DFT results

Calculations on tris(dimethylamino)(methyl)silane adsorbed on clean (110) facet of Mo (cell footprint 1.12 nm²) with r2SCAN+rVV10 yield a molecular adsorption energy (negative if bound) of -1.74 eV.

Calculations on the etch step (*O)2GeF2 + H2O(g) → (*O)GeF2(OH) + *OH (H2O breaking the Ge-O back bond; once the site has reacted with 1 HF; Ge in place of the reacting Si atom) on (101)-oriented α-cristobalite SiO2 with 4.9 single surface silanol groups per square nanometer (computational cell spanning 1.63 nm² in the surface plane) with HSE06-D3(BJ)//r2SCAN+rVV10 (remark: r2SCAN+rVV10 missed its lab check on barriers) yield a reaction barrier measured from the adsorbed initial state of 0.67 eV, a TS energy relative to isolated reactants of 0.23 eV, a ΔE‡_rev of 0.24 eV and an overall barrier height (largest energy of any state relative to any preceding state) of 0.67 eV.

Calculations on a regular Si-N bond near the interface of Si3N4 on the polar faces of GaN (1.1 Å into the amorphous Si3N4 from interface 2, the N face, (000-1), of GaN against Si3N4, total charge 0, reaction: Si-N + H2 → Si-H + H-N) with r2SCAN+rVV10 (remark: one path at one site in one model; the bonds that change differ from those named; not checked against measurements) yield a ΔE_IS vs. neutral site + H2(g) of 0.01 eV, a saddle-point energy relative to the neutral site and H2 at infinite separation of 2.42 eV and a final-state energy on the reaction path, measured from the unreacted neutral site and isolated H2 of 0.20 eV.

With RPBE//rev-vdW-DF2, we obtain for decomposition of adsorbed CH3N(CH)CH2 to adsorbed CH3NCH2 and adsorbed CH on Al/Rh-terminated RhAl(110) an activation barrier relative to the adsorbed reactant of 1.61 eV.